Simulation summary

As1 Cl1 Ga2 (space group #31) was studied in GGA-PBEsol (remark: doubtful), where its static dielectric constant ε0 equals 17.3.
Ga2AlP2As (space group P3m1) (at 2 GPa) was studied in GGA-PBEsol, where its static dielectric constant ε0 equals 12.3.